DFT results

According to r²SCAN, Ce5AcN6 (C2/m) has a sizes of spin moments (with spin-orbit coupling, Ce) of 0.58 μB and a net spin moment (with spin-orbit coupling) of 3.46 μB per formula unit.
At the r²SCAN level, CrMnPt6 (P-6m2) shows a sizes of spin moments (with spin-orbit coupling, Cr) of 3.16 μB and a sizes of spin moments (with spin-orbit coupling, Mn) of 4.08 μB.
At the r²SCAN level, Pd3Pt12Ga (P4/mmm) shows a sizes of spin moments (with spin-orbit coupling, Pd) of 0.00 μB and a sizes of spin moments (with spin-orbit coupling, Pt) of 0.00 μB.
At the r2SCAN+U level, Ba2CuAmO6 (I4/m) shows a sizes of spin moments (with spin-orbit coupling, Cu) of 0.63 μB and a sizes of spin moments (with spin-orbit coupling, Am) of 3.07 μB.
According to r²SCAN, Ti2MnPdSb2 (R3m) has a sizes of spin moments (with spin-orbit coupling, Mn) of 2.56 μB.
At the r2SCAN+U level, KTl2V3F12 (R-3m) shows a sizes of spin moments (with spin-orbit coupling, V) of 1.51 μB and a net spin moment (with spin-orbit coupling) of 6.00 μB per formula unit.
According to r²SCAN, Ra2CmOsO6 (Fm-3m) has a sizes of spin moments (with spin-orbit coupling, Cm) of 6.06 μB, a sizes of spin moments (with spin-orbit coupling, Os) of 1.29 μB and a net spin moment (with spin-orbit coupling) of 3.93 μB per formula unit.
According to r²SCAN, Sc2CrAuC (P4/mmm) has a sizes of spin moments (with spin-orbit coupling, Cr) of 2.21 μB, a sizes of spin moments (with spin-orbit coupling, C) of 0.17 μB and a net spin moment (with spin-orbit coupling) of 2.40 μB per formula unit.
At the r²SCAN level, Bi6TcO12 (P-1) shows a sizes of spin moments (with spin-orbit coupling, Tc) of 0.48 μB.
At the r2SCAN+rVV10 level, YbOCl (R-3m) shows a sizes of spin moments (with spin-orbit coupling, Yb) of 0.85 μB and a net spin moment (with spin-orbit coupling) of 0.91 μB per formula unit.
According to r²SCAN, LiCmP4O12 (C2/c) has a sizes of spin moments (with spin-orbit coupling, Cm) of 6.30 μB and a net spin moment (with spin-orbit coupling) of 6.84 μB per formula unit.
According to r²SCAN, NaCa2PuO6 (P21/c) has a sizes of spin moments (with spin-orbit coupling, Pu) of 1.06 μB and a net spin moment (with spin-orbit coupling) of 0.97 μB per formula unit.
At the r2SCAN+rVV10 level, CrSnTe4 (Imma) shows a sizes of spin moments (with spin-orbit coupling, Cr) of 3.01 μB.
At the r2SCAN+rVV10 level, Na3LiU3Se8 (R-3m) shows a sizes of spin moments (with spin-orbit coupling, U) of 1.86 μB.
According to r²SCAN, CeZnSbO (P4/nmm) has a sizes of spin moments (with spin-orbit coupling, Ce) of 0.92 μB and a net spin moment (with spin-orbit coupling) of 0.99 μB per formula unit.
According to r²SCAN, Sr2CuWO6 (I4/m) has a sizes of spin moments (with spin-orbit coupling, Cu) of 0.68 μB.
According to r²SCAN, TaMn2FeC (P4/mmm) has a sizes of spin moments (with spin-orbit coupling, Ta) of 0.16 μB, a sizes of spin moments (with spin-orbit coupling, Mn) of 1.07 μB, a sizes of spin moments (with spin-orbit coupling, Fe) of 1.74 μB and a net spin moment (with spin-orbit coupling) of 0.28 μB per formula unit.
According to r²SCAN, WMn2B4 (Immm) has a sizes of spin moments (with spin-orbit coupling, Mn) of 2.17 μB and a net spin moment (with spin-orbit coupling) of 4.21 μB per formula unit.
According to r2SCAN+rVV10, Tl3PuCl6 (P21/c) has a sizes of spin moments (with spin-orbit coupling, Pu) of 4.53 μB and a net spin moment (with spin-orbit coupling) of 4.85 μB per formula unit.
According to r2SCAN+rVV10, PuO2(IO3)2 (P21/c) has a sizes of spin moments (with spin-orbit coupling, Pu) of 1.55 μB and a net spin moment (with spin-orbit coupling) of 1.90 μB per formula unit.
According to r2SCAN+U, Sr2FeReO6 (C2/m) has a sizes of spin moments (with spin-orbit coupling, Fe) of 3.49 μB, a sizes of spin moments (with spin-orbit coupling, Re) of 0.45 μB and a net spin moment (with spin-orbit coupling) of 3.04 μB per formula unit.
According to r2SCAN+U, Ca2HfWO6 (P21/c) has a sizes of spin moments (with spin-orbit coupling, W) of 0.90 μB.
At the r²SCAN level, Fe2Pt6B (Fm-3m) shows a sizes of spin moments (with spin-orbit coupling, Fe) of 3.59 μB.
At the r²SCAN level, ScTiSb (P4/nmm) shows a sizes of spin moments (with spin-orbit coupling, Ti) of 0.67 μB.
According to r2SCAN+rVV10, K3LiPa2S6 (C2/m) has a sizes of spin moments (with spin-orbit coupling, Pa) of 0.84 μB.
According to r2SCAN+U+rVV10, K3Tl3MnBr8 (R-3m) has a sizes of spin moments (with spin-orbit coupling, Mn) of 4.60 μB and a net spin moment (with spin-orbit coupling) of 5.00 μB per formula unit.
At the r²SCAN level, Cs2CuPu3O12 (C2/m) shows a sizes of spin moments (with spin-orbit coupling, Cu) of 0.60 μB.
According to r²SCAN, Ni2Rh4IrPt (P4/mmm) has a sizes of spin moments (with spin-orbit coupling, Ni) of 0.90 μB, a sizes of spin moments (with spin-orbit coupling, Rh) of 0.35 μB, a sizes of spin moments (with spin-orbit coupling, Ir) of 0.29 μB, a sizes of spin moments (with spin-orbit coupling, Pt) of 0.20 μB and a net spin moment (with spin-orbit coupling) of 3.52 μB per formula unit.
At the r2SCAN+rVV10 level, NaPuH2Br8 (P-1) shows a sizes of spin moments (with spin-orbit coupling, Pu) of 3.23 μB.
At the r²SCAN level, PaUS4 (I41/amd) shows a sizes of spin moments (with spin-orbit coupling, Pa) of 0.39 μB, a sizes of spin moments (with spin-orbit coupling, U) of 2.20 μB and a net spin moment (with spin-orbit coupling) of 2.78 μB per formula unit.
According to r2SCAN+rVV10, RbTl2PuI6 (R3) has a sizes of spin moments (with spin-orbit coupling, Pu) of 4.76 μB and a net spin moment (with spin-orbit coupling) of 4.87 μB per formula unit.
At the r²SCAN level, LaUBe26 (F432) shows a sizes of spin moments (with spin-orbit coupling, U) of 2.04 μB and a net spin moment (with spin-orbit coupling) of 2.48 μB per formula unit.